DFT results

When a freestanding (0001) thin film (t = 0.79 nm) of cobalt (Co) in P63/mmc (4 monolayers, 300 K, transport along [1-100]) is calculated with RPBE on rescaled PBEsol geometries (remark: not checked against measurements; a lower magnetic state may have been missed), the Sharvin conductance per unit width is 11.2 G₀/nm, the ballistic conductance per unit cross-sectional area is 1.07 ×10¹⁵ S/m², the conductance per unit cross section relative to bulk in the ballistic limit is 1.03, the conductivity relative to bulk at the same constant relaxation time is 1.27 and the G↑/(G↑ + G↓) in the ballistic limit (↑ = majority spin) is 47 %.
When solute Cu atoms in N3Nb4 in I4/mmm (rich limits from the elemental reference phases or the onset of spontaneous vacancy formation, neglecting secondary compound phases) is calculated with optB86b-vdW on r2SCAN geometries (remark: the same calculation in r2SCAN missed its lab check), the equilibrium activation energy for diffusion by the Nb vacancy mechanism, relative to its most stable site (Nb-rich limit) is 5.23 eV and the equilibrium activation energy for diffusion by the Nb vacancy mechanism, relative to its most stable site (N-rich limit) is 3.22 eV.
We ran ωB97M-V/SMD//B3LYP-D4 on the breaking of the Ge-O bond in a cluster model of GeO2, GeCl(OH)2-OGeH3, on reaction with H3PO4 in the aqueous phase (explicit solvation by 3 further H2O, 1 mol dm⁻³ etchant, by an associative mechanism) (remark: this method missed its lab check; in ωB97M-V/SMD it lies below a neighboring minimum, so is no barrier from that side) and found that its ΔG‡ for Ge-O bond cleavage via TS3 measured from the separated reactants at 25 °C is 29.1 kJ mol⁻¹.
When polar orthorhombic (Pca21) HfO2 with Al on 6.25% of the cation sites, Y on 6.25% of the cation sites and compensating vacancies on 3.12% of the O sites (stress-free, one quasi-random Hf28Al2Y2O62 cell) is calculated with r2SCAN+rVV10 (remark: not checked against measurements; the polar phase is strongly distorted), the calculated bandgap (counting any defect levels) is 4.64 eV.
We ran r²SCAN on m-phase ZrO2 (P21/c) containing scandium at 6.25% and molybdenum at 3.12% of all cations (σ = 0, single SQS configuration, Zr29Sc2MoO64) (remark: not checked against measurements) and found that its shortest edge length of the pseudo-cubic unit cell is 5.143 Å, its middle pseudocubic lattice parameter is 5.212 Å and its longest pseudocubic axis is 5.326 Å.
When the initial uptake of bis(ethylbenzene)molybdenum after the inhibitor trimethoxy(propyl)silane (100 Pa; a layer with a one-molecule gap in each cell wherever it stays) on adsorbate-free W(110) against non-crystalline Si3N4 with 4.3 NH2 and 4.3 NH per square nanometre (under 10 Pa of precursor) is calculated with transition-state theory on r2SCAN+rVV10 (no better than guessing on published processes) (remark: this method missed its lab check on sticking probabilities; first steps on ideal surfaces, not a film's selectivity; one patch of a glass that a learned potential made; the slab has a lower form; this approach missed its lab check on selectivity), the base-10 logarithm of the uptake rate on W(110) relative to Si3N4 at 150 °C is 18.2.
We ran r2SCAN+rVV10 on Si2H6 on Si-CH3-terminated α-cristobalite SiO2(101) (4.9 Si-CH3 per nm²) (intact molecule, surface coverage 0.61 nm^-2) (remark: some Bader basins are ill defined) and found that its sum of the net atomic Bader charges over the adsorbate is 0.02 e.
We ran r2SCAN+rVV10 on the reaction Ru(CO)3* + CO(g) → Ru(CO)4* at the added Ru atom (originally bonded to 3 Ru) on Ru(0001) with an adatom (1.57 nm² cell) (remark: not checked against measurements; a state may be metastable; its electronic state is in doubt) and found that its energy of reaction for ligand uptake is -1.86 eV.
When an extra Cu atom in amorphous GeS2 (mean over cells' lowest sites) is calculated with PBEsol on r2SCAN geometries (remark: not checked against measurements; a learned potential made the glass; the guest binds to a flaw of the glass in some cells; a charge between them is left out, as it didn't stay on the guest), the (1+/1-) charge transition level above the VBM is 0.62 eV.
We ran DD-r2SCAN on Hg on Si's site in 4H-SiC in P63mc (on the hexagonal site of Si, net spin 2 μB at charge 0 and 1 μB at charge -1) and found that its (0/1-) charge transition level above the VBM is 1.22 eV and its (0/1-) charge transition level below the CBM is 2.28 eV.
We ran harmonic transition-state theory on optB88-vdW//rev-vdW-DF2 on the reaction CHCHCHC* → CCHCHC* + H* on Si-terminated C49-TiSi2(021) (axes a < c < b) (remark: the same calculation in rev-vdW-DF2 missed its lab check on barriers) and found that its lg(k_fwd/s⁻¹) at 200 °C is 6.4, its lg(k_fwd/s⁻¹) at 300 °C is 7.5, its lg(k_fwd/s⁻¹) at 400 °C is 8.4 and its log10 of the reverse rate coefficient in s⁻¹ per surface site at 300 °C, for unit coverages of the reacting species is 6.2.
When gaseous ReMe⁻ (anion of: methylrhenium) is calculated with ωB97M-V//ωB97X-D3(BJ), the spin degeneracy of the electronic ground state is 6.
When an isolated neutral Li–Ge atom pair (zero of energy at infinitely separated atoms, lowest electronic state obtained) is calculated with scalar-relativistic MP2 (remark: not checked against measurements), the interatomic potential energy U(r) at r = 1.3 Å is 7.141 eV, the interatomic potential energy U(r) at r = 1.4 Å is 5.019 eV, the interatomic potential energy U(r) at r = 1.5 Å is 3.040 eV, the interatomic potential energy U(r) at r = 1.6 Å is 1.550 eV, the interatomic potential energy U(r) at r = 1.8 Å is -0.330 eV and the interatomic potential energy U(r) at r = 2 Å is -1.256 eV.
We ran DD-PBE0 on N on O's site in amorphous InGaZnO4 (at an O site originally bonded to Ga at 1.89 Å, Zn at 1.95 Å, In at 2.12 Å) (remark: a learned potential made the glass; not checked against measurements, and a related check on crystals missed; a single hole may be bound too weakly; one site in one model; includes a lasting rearrangement of the glass) and found that its (1+/0) charge transition level below the CBM is 1.38 eV and its (1+/0) charge transition level above the VBM is 1.97 eV.
When an isolated neutral P–Rh atom pair (spin treatment: unrestricted, state: lowest found) is calculated with scalar-relativistic r2SCAN, the Nα − Nβ at R = 1.1 Å is 2, the Nα − Nβ at R = 1.2 Å is 2, the Nα − Nβ at R = 1.3 Å is 2, the Nα − Nβ at R = 1.4 Å is 0.00, the Nα − Nβ at R = 1.5 Å is 0.00 and the Nα − Nβ at R = 1.6 Å is 0.00.
When a C atom (bonded to 3 H and N; one of 2 alike) of intact adsorbed SiMe3(NMe2) on hydroxylated monoclinic ZrO2(-111), with 4.5 bridging OH per nm² (coverage 0.75 per nm²) is calculated with r2SCAN on r2SCAN+rVV10 geometries (remark: a bond of the surface opens), the ground-state Bader charge of C is 0.22 e, the Q_Bader of C (final state, incl. core-hole charge) is -0.81 e, the change in adsorbate Bader electron population from the ground state to the core-hole state (overestimates electron transfer) is 0.11 and the max–min spread in initial-state C 1s chemical shifts among like atoms is 0.06 eV.